First-principles data

Formula & Symmetry & Theory & Shortest distance from P to its first shell of neighbours [Å] & Longest distance from P to its first shell of neighbours [Å] \\
\hline
PdP2 & C2/c & HSE06 & 2.201 & 2.338 \\
Sc4PAsBi2 & P2/m & r2SCAN & 2.705 & 2.708 \\
BaHfP2O8 & C2/m & r2SCAN & 1.510 & 1.552 \\
P & P2/m & r2SCAN+D3(BJ) & 2.208 & 2.248 \\
In5P4Sb & Cm & r2SCAN & 2.553 & 2.582 \\
Sc6As2PSe3 & C2/m & r2SCAN & 2.647 & 2.715 \\